Calculated properties

Crystal  System  Theory  Remark  Sb 3d binding energy shift with respect to the pristine bulk [eV]  Initial-state component of the antimony 3d XPS chemical shift, referenced to the defect-free host [eV]  Final-state term of the Sb 3d CLS (referenced to the defect-free bulk) [eV]
cubic gallium antimonide  copper dopant on a gallium site (CuGa), charge -2, atom: Sb with 1 Cu at 2.52 Å and 3 Ga at 2.63 Å, 2.5 Å from the defect  r2SCAN ΔSCF  such values missed their lab check, which had only other elements; one k-point can split like atoms by about 0.3 eV  -0.75  -0.77  0.02